NbCo2Ru [P4/mmm], Mössbauer hyperfine parameters of 99Ru by DFT-r2SCAN -> chemical isomer shift of Ru relative to ruthenium metal 0.03 mm/s, Ru quadrupole coupling constant -0.10 mm/s, electric field gradient (EFG) Vzz at ruthenium nuclei -1.23 ×10²¹ V/m², Ru quadrupolar asymmetry parameter ηQ 0.00
Cs2KRuF6 [Fm-3m], Mössbauer hyperfine parameters of 99Ru by DFT-r2SCAN -> chemical isomer shift of Ru relative to ruthenium metal -0.76 mm/s, Ru quadrupole coupling constant -1.86 mm/s, electric field gradient (EFG) Vzz at ruthenium nuclei -24.0 ×10²¹ V/m², Ru quadrupolar asymmetry parameter ηQ 0.00